{"formula": "Ag6Mg8Zn", "sg": "R-3", "xc": "r2SCAN", "formation enthalpy [eV atom⁻¹]": -0.10}
{"formula": "CsSrBr2Cl", "sg": "P4/mmm", "xc": "r2SCAN+rVV10", "formation enthalpy [eV atom⁻¹]": -2.40}
{"formula": "AuGdSeSrTe2", "sg": "Cmcm", "xc": "r2SCAN+rVV10", "formation enthalpy [eV atom⁻¹]": -1.47}
{"formula": "Cs2F5NaOU", "sg": "I4mm", "xc": "r2SCAN+U", "formation enthalpy [eV atom⁻¹]": -3.32}
{"formula": "LaMn4B4", "sg": "P2/c", "xc": "r2SCAN", "formation enthalpy [eV atom⁻¹]": -0.33}
{"formula": "RuSe", "sg": "P4/nmm", "xc": "r2SCAN+rVV10", "formation enthalpy [eV atom⁻¹]": -0.23}
{"formula": "CuNi2Ru", "sg": "P4/mmm", "xc": "r2SCAN", "formation enthalpy [eV atom⁻¹]": 0.10}
{"formula": "MoTi2Zn", "sg": "P4/mmm", "xc": "r2SCAN", "formation enthalpy [eV atom⁻¹]": -0.18}
{"formula": "BaBr9Cs3Mn2", "sg": "P-3m1", "xc": "r2SCAN+U+rVV10", "formation enthalpy [eV atom⁻¹]": -1.82}
{"formula": "Cl7RuTl3", "sg": "Cm", "xc": "r2SCAN+rVV10", "formation enthalpy [eV atom⁻¹]": -1.01}
{"formula": "I4K2NaRb", "sg": "P2/m", "xc": "r2SCAN+rVV10", "formation enthalpy [eV atom⁻¹]": -1.62}
{"formula": "Ga4MgPd3Sr2", "sg": "P-4m2", "xc": "r2SCAN", "formation enthalpy [eV atom⁻¹]": -0.63}